tetragonal P$_{4}$N$_{4}$Br$_{8}$ (P4$_{2}$/n); r2SCAN+rVV10; mean Bader charge (P): 2.75 e; mean Bader charge (N): -2.12 e; mean Bader charge (Br): -0.31 e
triclinic C$_{15}$H$_{9}$F$_{5}$N$_{2}$O$_{3}$ (P$\bar{1}$); r2SCAN+SOC; r2SCAN gap with the coupling: 2.71 eV
hexagonal Sc$_{3}$Ru$_{3}$GaGe$_{2}$ (P$\bar{6}$2m); DFT-r2SCAN; shear modulus: 85.6 GPa; Young's modulus: 217 GPa; Poisson ratio: 0.27; density: 7.49 g/cm³; hydrostatic bulk modulus: 157 GPa; universal anisotropy index: 0.21
orthorhombic In$_{2}$HfTeO$_{8}$ (Cmmm); DFT-r2SCAN; formation energy: -2.1 eV/atom
orthorhombic HfTaNi$_{4}$ (Imma); DFT-r2SCAN; states at the Fermi level: 0.41 per eV per atom
Sr3Al2P4 (Pnnm); r2SCAN+rVV10; electrons per atom (filled shells, Al 3p): 1.8; electrons per atom (filled shells, P 3p): 4.5; band centre from the valence band top (filled shells, P 3p): -2.00 eV
tetragonal SrAg$_{12}$ (I4/mmm); DFT-r2SCAN; unscreened plasma energy of free electrons: 6.07 eV; least unscreened plasma energy over polarisations: 5.83 eV; lowest plasmon: 7.23 eV; plasmonic quality −ε1/ε2 at 633 nm: 3.5; sunlight absorbed by an opaque piece: 15 %; daylight through a 10 nm film: 50 %
orthorhombic Pd$_{6}$Cu$_{5}$Al (Cmmm); DFT-r2SCAN; states at the Fermi level per eV per atom of its element (Pd 4d): 0.14; states at the Fermi level per eV per atom of its element (Cu 3d): 0.14; states at the Fermi level per eV per atom of its element (Al 3p): 0.27
triclinic C$_{17}$H$_{15}$NO (P$\bar{1}$); r2SCAN+rVV10; mean Bader basin volume (C): 10.3 Å³; mean Bader basin volume (H): 6.2 Å³; mean Bader basin volume (O): 17.9 Å³; mean Bader basin volume (N): 13.2 Å³
rhombohedral platinum sesquisulfide (Pt$_{2}$S$_{3}$) (R$\bar{3}$m); r2SCAN+rVV10; absorption of a small sphere in water (400 to 700 nm): 13 μm²/μm³; absorption of a small sphere in water (700 to 1350 nm): 4.6 μm²/μm³
Rb3Co2PaO6 (C2/m); r2SCAN+U; electrons per atom (filled shells, Rb 4p): 5.9; band centre from the valence band top (filled shells, Rb 4p): -11.04 eV; electrons per atom (filled shells, Co 3d): 7.2; band centre from the valence band top (filled shells, Co 3d): -2.85 eV; electrons per atom (filled shells, Pa 6d): 1.7; band centre from the valence band top (filled shells, Pa 6d): -3.58 eV
hexagonal Sn$_{2}$TaS$_{2}$ (P6$_{3}$/mmc), 119Sn Mössbauer parameters; r2SCAN+rVV10; isomer shift against CaSnO3 or SnO2 (Sn): 3.05 mm/s; quadrupole splitting (Sn): -0.01 mm/s